Computed values

formula, symmetry, functional, result
TiTa4Nb, P-3m1, DFT (r2SCAN), Ti atomic magnetic moment μ(Ti) 0.54 Bohr magnetons; Nb atomic magnetic moment μ(Nb) 0.11 Bohr magnetons
Sc2Rh4Ir2B, I4/mmm, DFT (r2SCAN), formation energy -0.82 eV atom⁻¹
FeAt3O9, P6_3, DFT (r2SCAN), abs(m_spin) on Fe (SOC) 3.87 Bohr magnetons
carlfriesite (CaTe3O8), -, DFT (r2SCAN), EFG tensor eigenvalue V_zz for Ca 1.77 ×10²¹ V/m²; electric field gradient asymmetry η at the calcium nucleus 0.60; magnitude of the Ca quadrupole coupling constant 1.74 MHz; highest Ca NQR frequency 0.359 MHz
Zr3ON, R-3, DFT (r2SCAN), magnitude of the O quadrupole coupling constant 0.986 MHz; highest O NQR frequency 0.296 MHz; EFG tensor eigenvalue V_zz for N -0.85 ×10²¹ V/m²; electric field gradient asymmetry η at the nitrogen nucleus 0.00; magnitude of the N quadrupole coupling constant 0.422 MHz; highest N NQR frequency 0.317 MHz
Tl2ZrI4Br2, C2/m, hybrid DFT (HSE06), calculated band gap 2.56 eV
CsLiVCl6, P312, r²SCAN+SOC, m_orb(V) for M ∥ c -0.008 Bohr magnetons; m_orb(V) for M ∥ [1 −1 0] -0.030 Bohr magnetons
Al2CS, P-4m2, DFT (r2SCAN), dE_g/dP -3.7 meV/GPa; calculated band gap volume deformation potential 0.46 eV; calculated hydrostatic deformation potential of the lowest direct gap (dE/d ln V) -0.72 eV; bulk modulus B 123 GPa
3R-CuFeO2, -, r²SCAN+U, electron DOS mass m_de 2.7 m0; effective DOS N_c (T = 300 K) 1.1e+20 cm^-3; energy separation to the next conduction band of the same spin 0.07 eV; effective hole mass 3.6 m0; hole density-of-states effective mass 12 m0; effective density of states for holes at T = 300 K 1e+21 cm^-3
La2AuSe, Cmcm, r²SCAN+rVV10, density of states at the Fermi level 0.58 per eV per atom
MgMo2O5, Cmcm, hybrid DFT (HSE06), calculated band gap 1.89 eV
Ba2IrAgN, P4/mmm, r²SCAN+rVV10, EFG tensor eigenvalue V_zz for Ba -21.8 ×10²¹ V/m²; electric field gradient asymmetry η at the barium nucleus 0.11; magnitude of the Ba quadrupole coupling constant 125 MHz; highest Ba NQR frequency 62.4 MHz; EFG tensor eigenvalue V_zz for Ag -3.15 ×10²¹ V/m²; electric field gradient asymmetry η at the silver nucleus 0.00
Ca2Pd5Cu2Ge, P4/mbm, DFT (r2SCAN), Ca 3d contribution to N(E_F) in states per eV per Ca atom 0.17; Pd 4d contribution to N(E_F) in states per eV per Pd atom 0.24; Cu 3d contribution to N(E_F) in states per eV per Cu atom 0.075; Ge 4s contribution to N(E_F) in states per eV per Ge atom 0.076; Ge 4p contribution to N(E_F) in states per eV per Ge atom 0.79
Co3NiAl4, P4/mmm, DFT (r2SCAN), magnetization M 0.00 Bohr magnetons per atom
La6ZnAl5, Cmmm, DFT (r2SCAN), ⟨V_Bader⟩(La) 25.5 Å^3; ⟨V_Bader⟩(Zn) 26.1 Å^3; ⟨V_Bader⟩(Al) 30.5 Å^3
Cs2Mg3H8, C2/m, DFT (r2SCAN), effective mass of electrons 0.53 m0